Calculated properties

[PET-MAD-S 1.6 (machine-learned potential)] HfAs (space group R3m), Zr substituting for Hf (site 2 of 2), 1 in 14: ΔE_sub = -0.5 eV
[PBEsol] Sr2AgGa4Ge3 (space group C222), Al substituting for Ge (4-fold site), 1 in 9: ΔE_sub = -0.2 eV
[HSE06] Cd3Hg4STe6 (space group P1), In dopant on a Hg site (InHg) (site 2 of 4), 1-in-8 replacement (remark: doubtful: it includes the strain energy of another functional's geometry): ΔE_sub = 0.3 eV
[SevenNet-0 (machine-learned potential)] IrSnZr (space group P-62c), Ga dopant on a Sn site (GaSn), 1-in-12 replacement: ΔE_sub = -0.3 eV
[r2SCAN+D3(BJ)] Ga2PSb (space group P1), Al substituting for Ga (site 4 of 6), 1 in 12 (remark: doubtful: it includes the strain energy of another functional's geometry): ΔE_sub = -0.2 eV
[LDA] CuGaHg2S4 (space group I-4), Al dopant on a Hg site (AlHg) (site 1 of 2), 1-in-8 replacement (remark: doubtful: it includes the strain energy of another functional's geometry): ΔE_sub = -1.1 eV
[r²SCAN] AsLa2O2SbZn2 (space group P4mm), In dopant on a Zn site (InZn), 1-in-8 replacement (remark: doubtful): ΔE_sub = 1.2 eV
[OFR2] stannite-type CdCu2GeTe4, Bi dopant on a Te site (BiTe), 1-in-16 replacement (remark: doubtful: it includes the strain energy of another functional's geometry): ΔE_sub = 1.1 eV
[PBEsol] Mg2O4Pd (space group Cmmm), Cu dopant on a Pd site (CuPd), 1-in-4 replacement: ΔE_sub = 0.9 eV
[r²SCAN] Fe3O4 (ferroferric oxide) (space group Fd-3m), Br dopant on a Fe site (BrFe) (4-fold site), 1-in-12 replacement (remark: doubtful): ΔE_sub = 4.8 eV
[vdW-DF-cx] Ge2N8Si3Zr (space group Imm2), O dopant on a N site (ON) (next to 1 Ge and 3 Si), 1-in-16 replacement (remark: doubtful: it includes the strain energy of another functional's geometry): ΔE_sub = -0.9 eV
[HSE06] La2Sn5 (space group P2/m), K dopant on a La site (KLa) (12-fold site), 1-in-8 replacement (remark: doubtful): ΔE_sub = 2.7 eV
[optB88-vdW] AgCuSr6 (space group P-31c), Pd dopant on an Ag site (PdAg), 1-in-4 replacement (remark: doubtful: it includes the strain energy of another functional's geometry): ΔE_sub = -0.9 eV
[r2SCAN+SOC] Al5Mo (space group P6322), Na dopant on an Al site (NaAl) (site 1 of 3), 1-in-40 replacement (remark: doubtful: it includes the strain energy of another functional's geometry): ΔE_sub = 2.2 eV
[r²SCAN] hexagonal lanthana (space group P-3m1), Se dopant on an O site (SeO) (6-fold site), 1-in-18 replacement: ΔE_sub = 2.8 eV
[HSE06] Nb2C (niobium subcarbide) (space group P-3m1), Fe dopant on a Nb site (FeNb), 1-in-18 replacement: ΔE_sub = 3.7 eV